DFT results

When Cd$_3$Fe$_4$Ge in P4/mmm is calculated with PET-OMat-S (machine-learned potential), the formation energy per atom is 0.28 eV per atom. We ran r2SCAN on Sc2HfZrRh12 in I4/mmm and found that its formation energy per atom is -0.71 eV per atom. We ran LDA on C$_{16}$H$_{30}$Si$_2$ in P$\bar{1}$ (pressurized to 1.5 GPa) and found that its directionally averaged hole effective mass (harmonic mean) is 2.796 m₀. When Ir2Co3Rh in Pmm2 is calculated with r2SCAN, the cell volume per atom is 12.7 Å^3/atom. When AgC$_4$N$_3$ in Ima2 (+1.6% (010) biaxial strain) is calculated with rev-vdW-DF2, the directionally averaged hole effective mass (harmonic mean) is 6.518 m₀, the E$_{strain}$ is 1.874 meV per atom and the mean in-plane stress σ$_∥$ (positive = tensile) is 1.344 GPa. We ran PBEsol on GdCoPbSi2 in Aem2 and found that its cell volume per atom is 18.5 Å^3/atom. We ran rev-vdW-DF2 on ScPS$_4$ in P$\bar{1}$ (-2.25% (001) biaxial strain) (remark: doubtful) and found that its directionally averaged hole effective mass (harmonic mean) is 1.186 m₀. When Al$_3$Ru$_4$Ti in P4/mmm is calculated with r2SCAN, the cell volume per atom is 13.6 Å^3/atom. When LuYSrF$_8$ in C2/m is calculated with PET-MAD-S 1.6 (machine-learned potential), the bulk modulus B$_0$ is 91 GPa. When Ni$_3$In$_2$As in R$\bar{3}$m is calculated with AM05 (remark: doubtful: it includes the strain energy of another functional's geometry), the formation energy per atom is -0.12 eV per atom. We ran HSE06 on a two-dimensional crystal of MoTaS$_2$Se$_2$ (remark: doubtful) and found that its WF is 6.05 eV. We ran PET-OMat-S (machine-learned potential) on PtCo$_6$Ge$_4$ in P3m1 and found that its cell volume per atom is 13.3 Å^3/atom.